Calculated properties

We ran DFT (r2SCAN) on Fr2Ag3I2Br3 [C2/m, #12] (remark: doubtful) and found that its directionally averaged hole effective mass (harmonic mean) is 1.836 m0.

We ran AK13 on NaCsTe [F-43m, #216] (remark: doubtful) and found that its directionally averaged hole effective mass (harmonic mean) is 3.450 m0.

We ran LAK on CrCdInF6 [P312, #149] and found that its directionally averaged hole effective mass (harmonic mean) is 1.937 m0 and its max. atomic spin moment ms is 2.849 Bohr magnetons.

When NaGaSi [P63/mmc, #194] is calculated with rSCAN, the directionally averaged hole effective mass (harmonic mean) is 0.191 m0.